Relaxed structures from a DFT study of interstitial H at the In core of the 90° Shockley partial in InP (F-43m)

They can include metastable forms and reference structures, such as a clean host or a free molecule. Learned potentials proposed many of the starting structures, and made any amorphous part.

The defect in the dipole's cell (HIn288P288, charge +1), relaxed in r2SCAN:
577
Lattice="20.4103 -20.5032 0.021 22.9027 20.5032 -0.0398 0 0 16.707" pbc="T T T"
P 11.419 -10.67 0.019
P 28.301 -7.269 0.001
In 8.94 -6.37 0.013
In 23.551 -6.401 -0.002
In 30.699 -6.433 0.023
P 30.779 -3.867 0.01
P 37.682 -3.931 -0.001
P 8.844 -3.81 0.016
In 1.093 0.43 0.001
In 8.174 0.425 0.028
P 36.875 2.937 -0.007
P 22.082 2.993 -0.014
In 17.392 3.91 -0.009
In 24.498 3.867 -0.015
P 17.444 6.45 0.002
P 24.602 6.422 -0.007
P 31.884 6.359 0.038
In 34.307 7.247 -0.007
In 19.835 7.285 -0.006
In 27.021 7.265 0
P 12.644 9.794 -0.016
P 19.836 9.834 0.002
P 27.051 9.826 -0.006
In 15.038 10.627 0.03
In 22.23 10.692 -0.011
In 29.469 10.679 0.008
P 22.17 13.248 -0.016
P 29.434 13.245 -0.016
In 17.384 14.025 -0.004
In 24.571 14.1 -0.025
In 19.625 17.494 -0.032
P 3.518 -0.439 0.064
In 31.868 3.78 0.113
P 15 13.175 0.087
In 14.596 0.607 0.172
In 33.18 -3.088 0.289
P 33.929 -0.617 0.902
In 12.098 0.632 1.391
P 36.002 -0.629 1.743
P 12.853 -3.736 1.842
In 12.691 -6.323 2.041
In 7.504 -2.901 2.042
In 15.409 -2.918 2.004
P 30.054 -0.499 2.006
In 25.4 0.446 1.988
In 40.838 0.449 2.04
P 11.435 3.044 2.007
In 6.753 3.893 2.036
In 13.794 3.959 2.035
In 9.063 7.279 2.028
In 23.201 17.512 2.047
P 22.831 20.058 2.046
P 17.619 -17.506 2.089
In 20.03 -16.647 2.094
P 19.91 -14.094 2.092
P 27.081 -14.065 2.069
In 15.03 -13.269 2.097
In 22.317 -13.241 2.091
P 15.039 -10.688 2.091
P 22.285 -10.685 2.087
P 29.446 -10.683 2.077
In 31.855 -9.901 2.087
In 10.217 -9.778 2.111
In 17.467 -9.828 2.094
In 24.685 -9.824 2.088
P 31.84 -7.363 2.092
P 17.525 -7.258 2.097
P 24.721 -7.269 2.085
P 10.237 -7.182 2.096
In 19.954 -6.405 2.089
In 27.12 -6.424 2.084
P 27.229 -3.866 2.075
P 5.129 -3.837 2.087
P 20.115 -3.845 2.093
In 36.507 -3.143 2.103
In 22.54 -2.966 2.078
In 29.623 -3.04 2.094
P 15.941 -0.419 2.108
P 22.96 -0.427 2.055
In 4.76 0.437 2.13
In 18.318 0.44 2.1
P 4.386 2.981 2.071
P 18.521 2.994 2.079
P 25.715 2.993 2.061
In 35.543 3.72 2.08
In 28.168 3.823 2.071
In 20.914 3.859 2.08
P 35.508 6.318 2.069
P 21.007 6.414 2.084
P 28.244 6.39 2.081
P 13.841 6.487 2.078
In 30.678 7.234 2.131
In 16.248 7.27 2.09
In 23.406 7.278 2.083
P 16.241 9.813 2.114
P 23.428 9.836 2.082
P 30.704 9.818 2.096
In 18.631 10.664 2.092
In 25.836 10.688 2.08
P 18.576 13.215 2.094
P 25.788 13.249 2.071
In 20.96 14.085 2.076
In 28.199 14.107 2.066
P 20.819 16.64 2.057
In 34.22 -6.542 2.222
P 7.22 -0.369 2.243
P 33.034 2.884 2.251
P 34.16 -4.003 2.41
In 32.354 0.415 2.653
P 12.389 -0.271 3.844
In 28.835 0.428 4.038
In 37.078 0.427 3.992
In 12.416 -2.731 4.081
P 26.452 -0.44 4.129
P 39.556 -0.437 4.057
P 14.952 3.033 4.118
P 36.846 2.971 4.15
P 7.879 3.085 4.141
In 39.285 3.839 4.131
In 10.267 3.934 4.11
P 10.255 6.474 4.117
P 24.403 16.644 4.143
In 19.624 17.526 4.134
P 21.221 -17.518 4.182
In 23.62 -16.658 4.184
P 16.275 -14.104 4.18
P 23.504 -14.106 4.179
In 25.899 -13.252 4.172
In 18.696 -13.249 4.179
P 11.421 -10.681 4.196
P 18.678 -10.688 4.177
P 25.852 -10.701 4.174
In 28.249 -9.874 4.168
In 13.839 -9.784 4.173
In 21.093 -9.833 4.176
P 21.143 -7.274 4.174
P 28.247 -7.333 4.174
P 13.881 -7.192 4.152
In 30.658 -6.595 4.187
In 8.98 -6.395 4.199
In 16.333 -6.365 4.182
In 23.549 -6.405 4.171
P 30.64 -4.071 4.166
P 37.693 -3.906 4.205
P 8.596 -3.818 4.219
P 16.457 -3.797 4.188
P 23.694 -3.849 4.166
H 9.896 -3.229 4.233
In 3.891 -2.985 4.187
In 18.932 -2.959 4.177
In 26.098 -2.986 4.161
P 3.527 -0.443 4.179
P 19.381 -0.429 4.233
In 1.12 0.435 4.153
In 21.812 0.439 4.175
In 14.806 0.486 4.19
P 29.36 2.948 4.183
P 22.094 2.989 4.164
In 17.345 3.86 4.162
In 24.511 3.853 4.154
P 17.416 6.411 4.18
P 24.611 6.413 4.165
P 31.88 6.351 4.244
In 34.31 7.232 4.164
In 12.65 7.289 4.167
In 19.811 7.259 4.172
In 27.029 7.264 4.167
P 12.636 9.827 4.174
P 19.824 9.812 4.177
P 27.057 9.83 4.166
In 15.045 10.613 4.211
In 22.218 10.677 4.171
In 29.475 10.69 4.177
P 22.162 13.234 4.164
P 29.449 13.266 4.161
In 17.386 14.042 4.189
In 24.56 14.09 4.159
In 31.852 3.771 4.334
P 15.02 13.152 4.265
In 8.358 0.567 4.378
In 32.925 -3.127 4.489
P 32.254 -0.637 5.128
In 10.834 0.582 5.678
P 30.176 -0.633 5.949
P 36.119 -0.502 6.138
In 40.808 0.434 6.147
In 29.584 -3.127 6.239
In 25.371 0.46 6.247
P 11.433 3.033 6.175
In 13.823 3.866 6.229
In 28.134 3.853 6.246
P 13.832 6.419 6.239
In 9.065 7.273 6.218
P 25.777 13.229 6.247
P 20.814 16.651 6.227
In 23.197 17.523 6.232
P 22.839 20.074 6.196
P 17.595 -17.517 6.263
In 20.013 -16.66 6.268
P 19.9 -14.103 6.27
P 27.081 -14.072 6.271
In 22.309 -13.252 6.268
In 15.072 -13.225 6.27
P 15.055 -10.657 6.259
P 22.276 -10.693 6.267
P 29.447 -10.685 6.259
In 31.85 -9.879 6.288
In 10.219 -9.785 6.289
In 17.483 -9.818 6.263
In 24.676 -9.832 6.259
P 17.538 -7.256 6.257
P 24.707 -7.278 6.262
P 31.84 -7.339 6.299
P 10.237 -7.189 6.293
In 27.109 -6.453 6.264
In 19.964 -6.405 6.262
In 12.688 -6.328 6.254
P 5.092 -3.87 6.293
P 27.192 -3.899 6.261
P 20.121 -3.85 6.256
P 12.822 -3.727 6.342
In 36.499 -3.05 6.276
In 22.544 -2.975 6.257
In 15.358 -2.897 6.343
P 6.977 -0.417 6.326
P 22.966 -0.438 6.262
In 4.602 0.433 6.305
In 18.154 0.444 6.311
P 4.376 2.987 6.259
P 18.497 2.987 6.256
P 25.696 3.004 6.254
In 20.903 3.844 6.25
In 35.636 3.843 6.279
In 6.754 3.882 6.254
P 21.001 6.403 6.259
P 28.234 6.413 6.264
P 35.556 6.405 6.256
In 16.228 7.248 6.272
In 23.403 7.263 6.253
In 30.664 7.26 6.31
P 16.236 9.796 6.298
P 23.423 9.822 6.257
P 30.699 9.835 6.273
In 18.628 10.647 6.267
In 25.832 10.67 6.256
P 18.583 13.198 6.267
In 20.96 14.092 6.25
In 28.186 14.082 6.256
In 34.231 -6.532 6.368
In 7.448 -2.916 6.385
P 15.689 -0.355 6.415
P 33.218 2.94 6.432
P 34.185 -3.988 6.486
In 33.841 0.463 6.824
P 10.566 -0.421 8.049
In 29.136 0.434 8.191
In 37.355 0.404 8.17
In 25.893 -13.206 8.344
P 25.872 -10.657 8.347
In 28.275 -9.823 8.344
P 13.896 -7.231 8.332
P 23.702 -3.84 8.349
In 26.108 -2.961 8.342
In 11.248 -2.874 8.281
P 39.739 -0.454 8.281
P 19.383 -0.449 8.348
P 26.652 -0.434 8.26
In 21.786 0.445 8.331
P 36.875 2.937 8.347
P 7.933 2.99 8.325
P 22.081 2.992 8.344
P 29.395 2.976 8.312
P 15.007 3.112 8.335
In 10.296 3.897 8.276
In 17.384 3.905 8.348
In 24.497 3.866 8.341
In 39.288 3.853 8.326
P 10.254 6.441 8.3
P 24.601 6.421 8.348
In 34.307 7.247 8.349
In 12.653 7.253 8.327
In 19.832 7.282 8.349
P 12.644 9.793 8.339
P 27.049 9.825 8.349
In 22.228 10.69 8.346
P 22.168 13.246 8.341
P 29.431 13.243 8.344
In 24.569 14.098 8.338
P 24.408 16.653 8.329
In 19.625 17.493 8.325
P 21.212 -17.52 8.358
In 23.608 -16.656 8.364
P 16.279 -14.09 8.363
P 23.508 -14.098 8.356
In 18.7 -13.238 8.361
P 11.419 -10.671 8.383
P 18.675 -10.677 8.358
In 13.845 -9.805 8.355
In 21.092 -9.826 8.355
P 21.141 -7.265 8.356
P 28.301 -7.269 8.353
In 8.937 -6.372 8.378
In 16.344 -6.407 8.351
In 23.551 -6.401 8.353
In 30.7 -6.434 8.375
P 16.53 -3.853 8.38
P 30.78 -3.867 8.361
P 37.682 -3.931 8.353
P 8.836 -3.813 8.375
In 3.899 -2.98 8.394
In 18.971 -2.982 8.36
P 3.516 -0.438 8.426
In 1.091 0.43 8.359
In 8.17 0.422 8.403
P 17.441 6.446 8.358
P 31.884 6.359 8.395
In 27.021 7.264 8.355
P 19.835 9.832 8.358
In 15.037 10.627 8.386
In 29.468 10.678 8.364
P 14.999 13.174 8.442
In 17.384 14.024 8.351
In 14.556 0.602 8.549
In 31.868 3.779 8.468
In 33.18 -3.088 8.641
P 33.929 -0.616 9.255
In 12.069 0.606 9.823
P 36.001 -0.629 10.096
P 12.751 -3.718 10.274
In 25.401 0.446 10.343
P 17.619 -17.505 10.444
In 20.03 -16.647 10.449
P 19.911 -14.094 10.446
P 27.08 -14.059 10.419
In 22.318 -13.242 10.444
P 15.037 -10.685 10.449
P 22.286 -10.686 10.44
P 29.445 -10.682 10.429
In 31.854 -9.899 10.441
In 17.466 -9.828 10.449
In 24.686 -9.825 10.44
P 31.84 -7.362 10.446
P 24.722 -7.27 10.438
In 19.951 -6.408 10.446
In 27.121 -6.425 10.437
In 12.668 -6.299 10.384
P 27.232 -3.867 10.427
In 22.541 -2.968 10.436
In 29.626 -3.04 10.447
In 15.284 -2.918 10.415
P 30.055 -0.499 10.359
P 22.962 -0.428 10.411
In 40.837 0.45 10.395
P 4.388 2.979 10.424
P 11.428 3.043 10.367
P 18.512 2.985 10.435
P 25.716 2.993 10.416
In 35.543 3.72 10.434
In 28.169 3.825 10.426
In 6.75 3.9 10.387
In 13.79 3.949 10.4
In 20.906 3.856 10.436
P 35.508 6.318 10.425
P 21.006 6.412 10.439
P 28.245 6.393 10.436
P 13.84 6.479 10.434
In 9.062 7.281 10.381
In 16.245 7.265 10.447
In 23.406 7.28 10.438
P 23.433 9.839 10.436
In 18.63 10.661 10.448
In 25.842 10.696 10.437
P 18.576 13.213 10.449
P 25.803 13.258 10.427
In 20.959 14.084 10.432
In 28.216 14.127 10.436
P 20.814 16.639 10.417
In 23.195 17.511 10.416
P 22.829 20.058 10.404
In 15.03 -13.267 10.453
In 10.211 -9.765 10.472
P 17.522 -7.261 10.455
P 10.227 -7.175 10.458
P 5.209 -3.816 10.463
P 20.119 -3.848 10.459
In 36.505 -3.143 10.456
In 7.632 -2.911 10.509
P 15.916 -0.436 10.466
In 4.768 0.435 10.489
In 18.291 0.43 10.459
In 30.677 7.238 10.487
P 16.24 9.809 10.469
P 30.704 9.821 10.452
In 34.219 -6.541 10.576
P 7.224 -0.376 10.612
P 33.035 2.884 10.605
P 34.159 -4.002 10.762
In 32.355 0.415 11.007
P 12.329 -0.42 12.209
In 37.076 0.427 12.345
In 11.643 -2.88 12.44
P 39.553 -0.437 12.411
In 28.837 0.429 12.391
P 21.224 -17.517 12.535
In 23.624 -16.659 12.538
P 16.275 -14.104 12.534
P 23.504 -14.106 12.533
In 25.899 -13.25 12.525
In 18.697 -13.25 12.532
P 11.42 -10.677 12.55
P 18.679 -10.69 12.53
P 25.852 -10.7 12.527
In 28.249 -9.874 12.521
In 13.833 -9.766 12.526
In 21.094 -9.835 12.529
P 21.145 -7.277 12.527
P 28.247 -7.332 12.527
P 13.859 -7.179 12.505
In 30.658 -6.594 12.54
In 16.313 -6.366 12.534
In 23.55 -6.408 12.524
In 9.023 -6.237 12.55
P 30.64 -4.07 12.52
P 23.703 -3.852 12.518
P 16.436 -3.802 12.539
In 3.925 -2.989 12.541
In 18.908 -2.963 12.529
In 26.104 -2.987 12.514
P 3.527 -0.447 12.531
P 26.455 -0.441 12.482
In 1.123 0.436 12.506
In 14.726 0.409 12.542
In 21.808 0.439 12.527
P 29.362 2.948 12.537
P 14.928 2.977 12.47
P 22.094 2.989 12.517
P 36.846 2.971 12.504
P 7.875 3.108 12.495
In 17.317 3.835 12.514
In 39.285 3.839 12.484
In 10.265 3.944 12.465
In 24.511 3.858 12.507
P 17.409 6.392 12.533
P 24.618 6.42 12.518
P 10.255 6.483 12.472
In 34.309 7.237 12.518
In 12.651 7.291 12.521
In 19.804 7.251 12.526
In 27.036 7.281 12.52
P 12.637 9.829 12.527
P 19.824 9.806 12.53
P 27.078 9.851 12.519
In 22.218 10.676 12.525
In 29.498 10.732 12.53
P 22.167 13.234 12.518
P 29.504 13.316 12.514
In 17.384 14.042 12.542
In 24.566 14.093 12.512
P 24.425 16.648 12.498
In 19.617 17.526 12.489
P 37.688 -3.906 12.559
P 9.063 -3.629 12.557
P 19.377 -0.434 12.582
P 31.881 6.353 12.598
In 15.045 10.614 12.564
P 15.018 13.152 12.618
In 8.351 0.592 12.735
In 31.852 3.773 12.687
In 32.924 -3.126 12.842
P 32.255 -0.636 13.482
In 10.842 0.597 13.989
P 30.177 -0.633 14.303
P 36.118 -0.502 14.491
In 40.808 0.435 14.5
P 11.434 3.039 14.527
P 22.837 20.074 14.546
P 17.596 -17.516 14.616
In 20.014 -16.66 14.621
P 19.9 -14.104 14.624
P 27.08 -14.065 14.627
In 22.31 -13.252 14.622
In 15.071 -13.223 14.622
P 15.054 -10.655 14.608
P 22.277 -10.694 14.621
P 29.447 -10.681 14.613
In 31.849 -9.877 14.64
In 10.214 -9.768 14.635
In 17.483 -9.819 14.614
In 24.677 -9.833 14.614
P 17.534 -7.259 14.604
P 24.708 -7.28 14.616
P 10.228 -7.178 14.635
In 27.11 -6.453 14.618
In 19.961 -6.408 14.612
In 12.668 -6.3 14.617
P 20.129 -3.853 14.593
P 27.194 -3.9 14.615
P 5.191 -3.844 14.619
P 12.741 -3.713 14.628
In 29.585 -3.127 14.593
In 22.549 -2.976 14.604
In 36.496 -3.05 14.631
In 7.601 -2.916 14.613
In 15.254 -2.907 14.644
P 22.968 -0.438 14.611
In 25.372 0.461 14.598
P 4.379 2.984 14.612
P 18.493 2.981 14.606
P 25.697 3.005 14.606
In 20.899 3.843 14.6
In 35.636 3.844 14.633
In 6.752 3.891 14.609
In 13.824 3.863 14.571
In 28.135 3.856 14.598
P 13.834 6.417 14.59
P 21.002 6.403 14.611
P 28.235 6.416 14.616
P 35.557 6.405 14.607
In 16.229 7.247 14.622
In 9.063 7.278 14.572
In 23.405 7.267 14.604
P 16.237 9.795 14.65
P 23.431 9.827 14.609
P 30.7 9.841 14.624
In 18.629 10.647 14.618
In 25.841 10.681 14.606
P 18.584 13.198 14.619
P 25.795 13.242 14.598
In 20.96 14.092 14.601
In 28.207 14.105 14.593
P 20.813 16.651 14.576
In 23.196 17.523 14.573
P 31.839 -7.337 14.653
In 34.23 -6.531 14.721
P 6.985 -0.43 14.669
In 4.613 0.428 14.651
In 18.145 0.437 14.654
In 30.664 7.266 14.661
P 34.183 -3.987 14.841
P 15.684 -0.377 14.756
P 33.218 2.94 14.786
In 33.841 0.464 15.178
P 10.566 -0.416 16.375
In 29.136 0.435 16.544
In 37.355 0.404 16.524
In 11.253 -2.869 16.594
P 39.74 -0.453 16.634
P 26.651 -0.434 16.612
In 10.296 3.901 16.625
P 21.212 -17.52 16.711
In 23.609 -16.656 16.714
P 16.279 -14.09 16.714
P 23.508 -14.099 16.711
In 18.7 -13.238 16.714
In 25.893 -13.205 16.702
P 18.675 -10.677 16.71
P 25.872 -10.657 16.704
In 13.845 -9.805 16.703
In 21.091 -9.825 16.708
In 28.275 -9.823 16.7
P 21.141 -7.265 16.707
P 13.897 -7.232 16.678
In 16.344 -6.409 16.699
P 16.54 -3.856 16.652
P 23.702 -3.84 16.7
In 3.909 -2.979 16.689
In 18.979 -2.982 16.687
In 26.108 -2.961 16.695
P 19.387 -0.448 16.691
In 21.789 0.446 16.678
P 7.934 2.992 16.677
P 29.395 2.976 16.664
P 15.014 3.121 16.682
In 39.288 3.853 16.678
P 10.254 6.445 16.653
In 12.654 7.255 16.676
P 24.415 16.655 16.66
